formula, symmetry, case, theory, remark, result
wurtzite AlN, P63mc, "Ag on Al's site, in its lowest form at each charge", hybrid DFT (HSE06), not checked against measurements, "defect level E(-1/-2) − Ev, hydrostatic strain with ΔV/V₀ = -1.5% 2.488 eV; defect level E(-1/-2) − Ev, hydrostatic strain with ΔV/V₀ = +1.5% 2.424 eV; ε(-1/-2) − E_VBM at -2% biaxial (001) strain 2.592 eV; ε(-1/-2) − E_VBM at +2% biaxial (001) strain 2.270 eV; (-1/-2) charge transition level above the VBM at -1% strain under uniaxial stress along [100], most favorable defect orientation 2.490 eV; (-1/-2) charge transition level above the VBM at +1% strain under uniaxial stress along [100], most favorable defect orientation 2.425 eV"
a single Ru adatom on Co(0001) with Ag in a quarter of its top layer, -, -, RPBE, the added element's arrangement is assumed, "distance to the closest Co atom at the energetically most favorable site 2.40 Å; height h at the preferred adsorption site, above the top atom of the clean surface 1.05 Å; q_Bader at the most stable adsorption site -0.16 e; abs(ms) of the adatom from Hirshfeld partitioning, lowest-energy adsorption site 1.89 μ_B"
rock salt MgO, -, "Tc(Mg) defect, ground-state configuration in each charge state", hybrid DFT (HSE06), not checked against measurements, "relaxation volume at charge +1, Fermi level at the top of the valence band 2.8 Å3; relaxation volume ΔV_rel of the +1 charge state, Fermi energy at the conduction band edge 13.2 Å3"
β-Ga2O3, C2/m, "O(i)–O(i) pair, charge -1, spin 1/2, about Ci symmetry, nucleus: Ga with 4 O at 1.84 to 1.88 Å, 2.48 Å from the atom with the most spin, mean of 2 alike", hybrid DFT (HSE06), this charge is never the stable one; the isotropic part lacks core polarization, isotropic hf interaction constant a of ⁶⁹Ga -9.92 MHz; Ga-69 dipolar hyperfine constant A_dip (A∥ = A_iso + 2A_dip) 0.87 MHz
zinc blende InSb, -, Al(i) defect, HSE06 + a hydrogenic model with r²SCAN's band mass, "an unsure finite-size correction; a lower state may be missing; spin-orbit coupling matters here, and is left out; this method missed its lab check", ε(1+/0) − Ev 0.36 eV; Ec − ε(1+/0) 0.00 eV
amorphous InGaZnO4 with 6.9 OH per nm², -, "F atom (in F6Mo; bonded to Mo; one of 3 alike) of reacted MoF6 (turned into F6MoO (with O from the slab, on In and Zn)), coverage 0.86 per nm²", r²SCAN ΔSCF on r²SCAN+rVV10 geometries, "not checked against measurements; one small patch, and a learned potential made the glass; the surface is metastable, as it has a lower form; other products may be lower", F 1s initial-state shift vs. Mo-bound F in MoF6(g) -2.14 eV
Si2CN4, Aea2, "interstitial H, with the pure elements as reservoirs", hybrid DFT (HSE06), a lower state may be missing; not checked against measurements, defect formation energy with EF halfway between the VBM and CBM 1.00 eV; q minimizing the formation energy E_f(q) at EF = Eg/2 above the VBM -1 e; energy of formation for net charge +1 with the electron chemical potential at the VBM -1.71 eV; energy of formation for net charge -1 with the electron chemical potential at the VBM 3.91 eV
"*NH3 → *NH2 + *H on C6H6*-precovered Mo(110), 1.1 C6H6* nm⁻²", -, A = 1.75 nm², harmonic transition-state theory on optB88-vdW//rev-vdW-DF2, the same calculation in rev-vdW-DF2 missed its lab check on clean surfaces' barriers; any barrier to entering the layer is left out, "log10 γ (reaction probability per gas-phase collision with the surface, no blocking by the layer, 300 °C) -0.6"
orthorhombic CoGe2Lu, Cmcm, "r²SCAN meta-GGA geometry, axes labelled b, c, a from longest to shortest", hybrid DFT (HSE06), -, ballistic conductance per unit area across the (001) plane 0.728 ×10¹⁵ S/m²; ballistic conductance per unit area across the (100) plane 0.603 ×10¹⁵ S/m²; ballistic conductance per unit area across the (010) plane 0.289 ×10¹⁵ S/m²; ballistic conductance per unit area across the (110) plane 0.593 ×10¹⁵ S/m²; ballistic conductance per unit area across the (101) plane 0.670 ×10¹⁵ S/m²; ballistic conductance per unit area across the (011) plane 0.711 ×10¹⁵ S/m²
the reaction SiClCH3* → SiCH3* + Cl* on Si-terminated CoSi2(111), -, -, RPBE//rev-vdW-DF2, not checked against measurements, reaction energy for separately adsorbed reactants and products -0.05 eV
gas-phase reaction NiMe2(tmeda) → NiMe2 + tmeda, -, tmeda: tetramethylethylenediamine, a collision-limit estimate on r²SCAN-D4//PBE0-D3(BJ), not checked against measurements; a ground state's spin is unsure, log10 of an upper bound on the high-pressure rate constant in s⁻¹ at 200 °C -0.7; log10 of an upper bound on the high-pressure rate constant in s⁻¹ at 300 °C 3.0; log10 of an upper bound on the high-pressure rate constant in s⁻¹ at 400 °C 5.7
bare β-Si3N4(0001), -, "etch step CCl4(g) → CCl3 (near the surface, with no covalent bond to it) + Cl (on 1 Si), where the CCl3 is held as a cation (CCl4 breaking its C-Cl bond), 1.50 nm² cell", HSE06-D3(BJ)//r²SCAN+rVV10, "the surface is metastable, as it has a lower form", "calculated band gap of the thin slab before the reaction step, including surface states 3.77 eV; HOMO level of the slab before the etch step (E_vac = 0) -6.76 eV; lowest unoccupied level of the slab relative to the vacuum level before reaction -2.99 eV"
reaction iPr-amd* + O* → CH3CH(CH3)NC(CH3)NC(CH3)CH3* + OH* on Cu(111), -, "iPr-amd: N,N'-diisopropylacetamidinate", optB88-vdW//rev-vdW-DF2, not checked against measurements, reaction energy for separately adsorbed reactants and products 0.16 eV
"loss of one F atom from adsorbed WO2F2 to the W(110) surface, leaving WO2F* and F*", -, -, RPBE//rev-vdW-DF2, this method puts whole depositions too far uphill, reaction energy for separately adsorbed reactants and products -0.16 eV
TiAlN2, I41/amd, "Au on N's site, an ordered alloy", PBEsol on r²SCAN geometries, not checked against measurements, "heat of solution of gold (references: bulk Au, N2) 9.59 eV"
gaseous C6F12O, -, name: perfluoro(2-methyl-3-pentanone), PBE0-D3(BJ)//ωB97X-D3(BJ), -, ionization energy without geometry relaxation 11.34 eV; adiabatic ionization energy 10.81 eV
gas-phase dissociation SnMe2F⁻ → SnMe2 + F⁻, -, -, ωB97M-V//ωB97X-D3(BJ), not checked against measurements, dissociation energy at 0 K 2.81 eV
Al2O3 on Al0.25Ga0.75N(0001), -, O atom (bonded to 3 Al at 1.82 to 1.91 Å; 5.2 Å from the defect's centre; 1.4 Å into the amorphous Al2O3 from the interface at the N face (000-1) of Al0.25Ga0.75N) at an O vacancy (charge +2; 2.9 Å into the amorphous Al2O3 from the interface at the N face (000-1) of Al0.25Ga0.75N) in a stack, PBEsol ΔSCF on HSE06 geometries, atoms' shifts narrowly missed their lab check; one small model of the interface; the glass has partly ordered; includes a wider rearrangement of the stack; atoms move off their sites, "O 1s core-electron binding energy shift (ΔCEBE), zeroed at the interior average of the amorphous Al2O3 film without the defect 1.45 eV; initial-state contribution to the O 1s core-level shift relative to the mean line position inside defect-free amorphous Al2O3 1.71 eV; O 1s binding energy shift arising from final-state effects, relative to the average line inside the amorphous Al2O3 in the absence of the defect -0.26 eV"
a-SiO2 with 4.1 surface OH sites per nm², -, "gain peak (mostly the O-H stretch of weakly hydrogen-bonded OH bonded to Si) in the infrared difference spectrum (after less before, reacting groups only, field normal to the surface, 20 cm-1 line width) of the step O-H* + SiMe3Cl → O-SiMe3* + HCl, simulation cell of 1.5 nm²", r²SCAN+rVV10, "not checked against measurements; one small patch, and a learned potential made the glass; the product may have lower forms", "IR intensity gain per cell, expressed as a single line of equal peak height 6.4 km/mol"
pristine RuAl(110), -, "C atom (bonded to 2 H and 2 C; one of 2 alike) of intact adsorbed (benzene)(1,3-cyclohexadiene)ruthenium, adsorbate coverage of 1.00 per nm²", r²SCAN on r²SCAN+rVV10 geometries, "partly dissociated, with a bond stretched by over 18%; at best metastable, as a reacted form is lower", ground-state Bader charge of C 0.07 e; max–min spread in initial-state C 1s chemical shifts among like atoms 0.08 eV
amorphous In-Ga-Zn oxide (In:Ga:Zn = 3:1:1), -, "O atom (bonded to 4 In; 2.93 Å from the defect) at interstitial H (charge -1; as a hydroxyl; nearest metals In at 2.7 Å, In at 2.8 Å, In at 2.9 Å, In at 3.0 Å and Zn at 3.1 Å)", DFT (r2SCAN), "not checked against measurements; a learned potential made the glass; metals trap two of the electrons, and in HSE06 such forms are almost never as stable as charge +1; includes a lasting rearrangement of the glass; without the cell's charged background, about 0.2 eV higher per unit of positive charge; with the core hole its sign may differ", "O 1s binding energy shift in the initial-state approximation, relative to the O mean in the pristine film 0.36 eV; change in the atom's initial-state O 1s binding energy on introducing the defect 0.21 eV"
clean NiSi(010) surface (indexed in Pnma with b as the shortest axis), -, "surface Si atom (bonded to 4 Ni and Si, and to N of the adsorbate; level with the adsorbate-free surface's top heavy atom) beside intact adsorbed HNEt2, adsorbate coverage of 0.89 per nm²", RPBE ΔSCF on r²SCAN+rVV10 geometries, "its lab check passed, but had no case like this; the thin slab distorts; the surface is metastable, as it has a lower form", BE(Si 2p3/2) relative to the Fermi edge with single-line experimental calibration 99.88 eV; Si 2p3/2 CLS relative to the substrate component 0.21 eV
cubic AlNi, Pm-3m, "substrate-free layer, 3.04 nm thick, parallel to the (110) plane, 15-atomic-layer slab, ordered F adsorption on the top side at a coverage of 8.6 × 10¹⁴ atoms/cm², conduction along [1-10] at 300 K", DFT (r2SCAN), not checked against measurements, ballistic conductance per unit width 32.8 G₀/nm; ballistic conductance per unit cross-sectional area 0.836 ×10¹⁵ S/m²; (G_bal/A)/(G_bal/A)_bulk 0.814; σ/σ_bulk in the constant relaxation time approximation with τ = τ_bulk 0.676; ballistic conductance normalised by that of the bare film for the same transport direction 0.935
Mg-substituted polar orthorhombic Hf0.5Zr0.5O2 with Mg on 3.12% of cation sites and 1.56% of the O sites vacant to compensate it, -, "(111) film, 0% biaxial strain, Zr16Hf15MgO63 SQS cell, homogeneous polarization switching via Pbcm with O crossing the cation planes", DFT-LDA, not checked against measurements, switching barrier Eb 147.0 meV per formula unit; energy difference between the reversed and initial states at fixed dopant positions 0.4 meV per formula unit; spontaneous polarization Ps (half the switched charge along c) 66.0 μC/cm2
CH3C* dissociation into CH2C* and H* on the Si-terminated C49-TiSi2(021) surface (a < c < b), -, -, optB88-vdW//rev-vdW-DF2, not checked against measurements, reaction energy for separately adsorbed reactants and products 0.36 eV
gas-phase dissociative ionization e⁻ + SnH2(NCMe) → SnH2 + MeCN⁺ + 2 e⁻, -, NCMe: acetonitrile, r²SCAN-D4//ωB97X-D3(BJ), not checked against measurements, thermodynamic threshold (T = 0 K) 12.36 eV
w-Al0.75Sc0.25N:La with La at 8.33% of cation sites, -, "(0001)-oriented film at -2% biaxial strain, single Al32Sc12La4N48 special quasirandom structure, monodomain", DFT (r2SCAN), not checked against measurements, "stress-form piezoelectric constant (e33) 1.82 C/m²; stress-form piezoelectric constant (e31) -0.70 C/m²; stress-form piezoelectric constant (e15) -0.57 C/m²; thin-film piezoelectric stress constant e31,f (clamped) -1.53 C/m²"
silicon–lutetium neutral-atom pair in isolation, -, "spin-polarized (unrestricted), lowest state found", scalar-relativistic Hartree-Fock, unlike r2SCAN's, net number of unpaired spins at a separation of 0.3 Å 3; net number of unpaired spins at a separation of 0.8 Å 5; net number of unpaired spins at a separation of 0.9 Å 5; net number of unpaired spins at a separation of 2.2 Å 3
CH3 adsorbed on Ru(0001) precovered with 1.3 (EtCp) per nm², -, 1.59 nm² cell, RPBE//rev-vdW-DF2, the same calculation in rev-vdW-DF2 missed its lab check on clean surfaces; the clean surface's cell may differ in width, adsorption energy relative to that on the clean surface (positive = destabilized) 0.14 eV
gas-phase DEA pathway from ScI2(OH) to the fragment anion OH⁻ and its neutral counterpart ScI2, -, -, r²SCAN-D4//ωB97X-D3(BJ), not checked against measurements, thermodynamic threshold (T = 0 K) 3.94 eV
"zinc-blende-type GaN alloyed with Mg and Ti at cation fractions of 16.7% and 16.7%, respectively", -, "fully relaxed, single Ga32Mg8Ti8N48 SQS", DFT (PBEsol), not checked against measurements, total energy relative to the wurtzite structure 13.2 meV per formula unit
rutile TiO2 with 2 Al for Ti and 1 O vacancy in 8 formula units, -, "lowest arrangement found, (100) film clamped to the lattice of RuO2, space group Cm, the ideal rutile cell's axes", DFT-LDA, not checked against measurements; functionals give different space groups, unit cell parameter a 4.430 Å; unit-cell dimension b 4.431 Å; c 3.078 Å; unit-cell volume per formula unit (V/Z) 30.19 Å3; greatest deviation of any interaxial angle from 90° 1.7 degrees